We ran r2SCAN+rVV10 on a surface Ru atom (bonded to H and 9 Ru; level with the adsorbate-free surface's top heavy atom; one of 6 alike) beside reacted GeH4 (split into GeH (on Ru) and 3 × H (on Ru)) on adsorbate-free Ru(0001) (coverage 0.99 per nm²) (remark: other products may be lower) and found that its bond length Ru-H is 1.95 Å, its shortest bond length Ru-Ru is 2.58 Å and its longest bond length Ru-Ru is 2.72 Å.